Simulation summary

short-circuited TiN(111)/AlN(0001)/TiN(111) capacitor with a wurtzite film and Ti-terminated electrodes, single-domain film of 8 cation layers, sharp interfaces, rocksalt TiN electrodes strained to the film lattice by TASK on r²SCAN+rVV10 geometries (remark: not checked against measurements; sensitive to spin) => internal electric field along the film normal (positive along the polarization) 3.0 MV/cm
gaseous PH(OEt), name: ethoxohydridophosphorus by ωB97M-V//ωB97X-D3(BJ) (remark: not checked against measurements) => adiabatic ionisation energy 7.60 eV